awaruite (Ni3Fe)
functional: DFT-PBEsol
crystal density: 9.078 g/cm^3
⟨dNN⟩: 2.466 Å
unit cell dimension a: 3.488 Å
average of the 12 shortest interatomic distances from the Fe site: 2.466 Å
measured: a = 3.552 Å (Cu3Au (L1_2) type, ordered state)

Sb2S3 (antimony trisulfide) in R-3m, #166
functional: PBE+D3(BJ)
crystal density: 4.767 g/cm^3
⟨dNN⟩: 2.706 Å
unit cell dimension a: 3.883 Å
lattice constant c: 27.18 Å
average distance from the S site to the atoms in its nearest-neighbour shell: 2.769 Å
measured: Sb2S3 (black, Pnma): density 4.6 g/cm³ (298 K)

WZrSe4 in P2/m, #10
functional: PBE+D3(BJ)
crystal density: 7.664 g/cm^3
⟨dNN⟩: 2.587 Å
unit cell dimension a: 6.041 Å
lattice parameter b: 3.485 Å
lattice constant c: 6.081 Å
conventional unit-cell parameter β: 90.07 degrees

Cu3Bi in Fm-3m
functional: DFT-PBEsol
crystal density: 10.62 g/cm^3
⟨dNN⟩: 2.728 Å
unit cell dimension a: 6.299 Å
average of the 8 shortest interatomic distances from the Cu site: 2.728 Å

Mg3Cs2N2S in P6/mmm, #191
functional: DFT (LDA)
crystal density: 2.739 g/cm^3
⟨dNN⟩: 2.468 Å
unit cell dimension a: 6.493 Å
lattice constant c: 6.623 Å
average of the 2 shortest interatomic distances from the Mg site: 1.874 Å

TaHf in Cm, #8
functional: DFT-PBEsol
crystal density: 15.29 g/cm^3
⟨dNN⟩: 2.837 Å
unit cell dimension a: 10.71 Å
lattice parameter b: 3.356 Å
lattice constant c: 6.895 Å
conventional unit-cell parameter β: 109.0 degrees

VInC2 in P3m1, #156, P3m1 ordering, 40% unlike pairs
functional: DFT-PBE
crystal density: 5.573 g/cm^3
⟨dNN⟩: 1.986 Å
unit cell dimension a: 3.470 Å
lattice constant c: 21.69 Å

LiIn7 in P-6m2
functional: DFT-PBEsol
crystal density: 6.889 g/cm^3
unit cell dimension a: 3.263 Å
lattice constant c: 21.19 Å
average of the 12 shortest interatomic distances from the In site: 3.278 Å